compound & system & method & remark & Hirshfeld moment on Al [μB] & total spin magnetic moment [μB] \\
\hline
one Al atom on a free-standing octahedral (1T) SnS$_{2}$ monolayer missing one S atom from the upper face and a nearest S atom from the lower face & at its adsorption site & r2SCAN+rVV10 & the spin state depends on the k-mesh & 0.03 & 1 \\
one Al atom on a substrate-free 1T-HfSe$_{2}$ single layer with an isolated Se vacancy in the upper atomic plane of Se & adsorbed state for incidence from below & r2SCAN+rVV10 & the spin state depends on the k-mesh & 0.00 & 3 \\
single aluminum adatom on suspended monolayer MoSe$_{2}$ (1H polytype) without defects & at its adsorption site & r2SCAN+rVV10 & the spin state depends on the k-mesh & 0.00 & 1 \\